Calculated properties

low-density a-InGaZnO₄ model with ρ = 5.24 g·cm⁻³, O atom (bonded to 2 Ga and 1 Zn; 2.81 Å from the defect) at an O vacancy holding one H (charge -1; as H on metal; the missing O was bonded to 2 Ga and 1 Zn; nearest metals Ga at 2.0 Å, Ga at 2.2 Å, In at 2.6 Å, Zn at 2.6 Å and Ga at 3.3 Å) by r2SCAN meta-GGA (remark: not checked against measurements; a learned potential made the glass; it may ionize in a larger cell; metals trap two of the electrons, and in HSE06 such forms are almost never as stable as charge +1; without the cell's charged background, about 0.2 eV higher per unit of positive charge; with the core hole its sign may differ) → O 1s BE shift (initial state only) vs. mean O BE of the defect-free film 0.26 eV, initial-state contribution to the O 1s binding energy shift, referenced to the same atom with no defect present 0.01 eV
amorphous mixed oxide of indium, gallium and zinc in the atomic proportions 1:3:6, O atom (bonded to 1 Ga and 3 Zn; 2.85 Å from the defect) at an O vacancy (charge 0; the missing O was bonded to 2 Ga and 2 Zn; nearest metals Ga at 1.4 Å, Ga at 1.6 Å, Zn at 2.1 Å, Zn at 2.5 Å and Zn at 3.3 Å) by r2SCAN meta-GGA (remark: not checked against measurements; a learned potential made the glass; with the core hole its sign may differ) → O 1s BE shift (initial state only) vs. mean O BE of the defect-free film 0.14 eV, initial-state contribution to the O 1s binding energy shift, referenced to the same atom with no defect present -0.03 eV
amorphous mixed oxide of indium, gallium and zinc in the atomic proportions 3:1:2, O atom (bonded to 4 In; 3.99 Å from the defect) at an O vacancy (charge 0; the missing O was bonded to 2 In and 1 Ga; nearest metals In at 1.5 Å, In at 1.6 Å, Ga at 2.9 Å, Ga at 3.1 Å and In at 3.4 Å) by r2SCAN meta-GGA (remark: not checked against measurements; a learned potential made the glass; it may ionize in a larger cell; includes a lasting rearrangement of the glass; with the core hole its sign may differ) → O 1s BE shift (initial state only) vs. mean O BE of the defect-free film -0.03 eV, initial-state contribution to the O 1s binding energy shift, referenced to the same atom with no defect present -0.34 eV
amorphous mixed oxide of indium, gallium and zinc in the atomic proportions 1:1:4, O atom (bonded to 1 In, 1 Ga and 2 Zn; 2.78 Å from the defect) at an O vacancy (charge 0; the missing O was bonded to 1 In, 1 Ga and 1 Zn; nearest metals In at 1.1 Å, Zn at 1.8 Å, Ga at 2.9 Å, Zn at 3.1 Å and Zn at 3.3 Å) by r2SCAN meta-GGA (remark: not checked against measurements; a learned potential made the glass; with the core hole its sign may differ) → O 1s BE shift (initial state only) vs. mean O BE of the defect-free film 0.63 eV, initial-state contribution to the O 1s binding energy shift, referenced to the same atom with no defect present -0.06 eV